With RPBE ΔSCF on r2SCAN+rVV10 geometries, we obtain for a Cl atom (bonded to 3 W of the surface) of the adsorbed product of the step SiCl4 → SiCl3* + Cl* on bare (110)-oriented tungsten surface (coverage 0.88 per nm²) (remark: not checked against measurements; the product may have lower forms) a Cl 2p3/2 binding energy shift relative to Cl bonded to Si in gas-phase SiCl4 (work function of the adsorbate-free surface added) of -2.34 eV.
Calculations on a Cl atom (bonded to 2 Zn of the surface) of reacted SiMe3Cl (split into C3H9Si (on O) and Cl (on Zn)) on clean (10-10) surface of wurtzite ZnO (coverage 0.75 per nm²) with HSE06 ΔSCF on r2SCAN+rVV10 geometries (remark: not checked against measurements; other products may be lower) yield a Cl 2p3/2 XPS chemical shift from Cl bound to Si in gas-phase chlorotrimethylsilane (TMSCl) of -1.60 eV.
Calculations on a Cl atom (in CH3AlCl; bonded to Al, and to La of the surface; accepting 2 H bonds from O) of the adsorbed product of the step O-H* + AlMe2Cl → O-AlMeCl* + CH4 on hydroxylated hexagonal La2O3(0001) (10.0 OH/nm²) (coverage 0.83 per nm²) with r2SCAN ΔSCF on r2SCAN+rVV10 geometries (remark: not checked against measurements; one of several forms of this termination; the surface is metastable, as it has a lower form; the product may have lower forms; a little less sure, as it converged slowly) yield a Cl 2p3/2 BE shift from gas-phase Al(CH3)2Cl Cl bonded to Al of -2.38 eV and a final-state (screening) part of the Cl 2p3/2 shift (relative to Cl bonded to Al in gaseous AlMe2Cl) of -1.25 eV.
With r2SCAN ΔSCF on r2SCAN+rVV10 geometries, we obtain for a Cl atom (in Cl3Si; bonded to Si; one of 3 alike) of reacted SiCl4 (split into Cl3Si (on O) and Cl (on Al)) on hydroxyl-terminated alpha-Al2O3(1-102) with 4.1 terminal and 4.1 bridging OH groups per square nanometer (coverage 0.82 per nm²) (remark: not checked against measurements; other products may be lower) a ΔBE(Cl 2p3/2) vs. Cl bonded to Si in SiCl4(g) of -0.68 eV, a ΔBE_initial(Cl 2p3/2) vs. Cl bonded to Si in SiCl4(g) of 0.20 eV and a core-hole screening part of the Cl 2p3/2 CLS relative to Cl bonded to Si in an isolated SiCl4 molecule of -0.88 eV.
With HSE06 ΔSCF on r2SCAN+rVV10 geometries, we obtain for a Cl atom (bonded to H, and to Ti of the surface; donating an H bond to O) of intact adsorbed HCl on clean anatase TiO2(101) surface (coverage 0.86 per nm²) (remark: not checked against measurements) a ΔBE(Cl 2p3/2) vs. Cl bonded to H in HCl(g) of -1.70 eV.
With r2SCAN ΔSCF on r2SCAN+rVV10 geometries, we obtain for a Cl atom (in Cl5Si2; bonded to Si; one of 5 alike) of the adsorbed product of the step Ge-H* + Si2Cl6 → Ge-Si(SiCl3)Cl2* + HCl (SiCl3 = trichlorosilyl) on H–Ge(100)(2×1) with one Ge–H bond per dimer atom (coverage 0.78 per nm²) (remark: not checked against measurements; the product may have lower forms) a ΔBE(Cl 2p3/2) vs. Cl bonded to Si in Si2Cl6(g) of -1.55 eV, a ΔBE_initial(Cl 2p3/2) vs. Cl bonded to Si in Si2Cl6(g) of -0.31 eV and a core-hole screening part of the Cl 2p3/2 CLS relative to Cl bonded to Si in an isolated Si2Cl6 molecule of -1.24 eV.
With PBEsol ΔSCF on r2SCAN+rVV10 geometries, we obtain for a Cl atom (in Cl4Nb; bonded to Nb, and to Ir of the surface; Cl-Nb 2.82 Å, Cl-surface Ir 2.41 Å) of reacted NbCl5 (split into Cl4Nb (on Ir and O) and Cl (on Ir)) on Ir(111)-(2×2)-O (θ = 1/4, fcc sites) (coverage 0.98 per nm²) (remark: not checked against measurements; other products may be lower) a ΔE_B(Cl 2p3/2) + Φ(adsorbate-free surface), relative to the average over 5 Cl bonded to Nb in gaseous NbCl5 of -2.49 eV.
Calculations on a Cl atom (bonded to Al, and to Mo of the surface) of intact adsorbed AlMeCl2 on bare (110)-oriented molybdenum surface (coverage 0.89 per nm²) with r2SCAN ΔSCF on r2SCAN+rVV10 geometries (remark: not checked against measurements; at best metastable, as a reacted form is lower) yield a core-level Cl 2p3/2 binding-energy shift (relative to Cl bonded to Al in gaseous AlMeCl2, after adding the adsorbate-free surface's work function) of -2.32 eV, an initial-state part of the Cl 2p3/2 shift (relative to Cl bonded to Al in gaseous AlMeCl2, after adding the adsorbate-free surface's work function) of 0.68 eV and a final-state (screening) part of the Cl 2p3/2 shift (relative to Cl bonded to Al in gaseous AlMeCl2, after adding the adsorbate-free surface's work function) of -3.00 eV.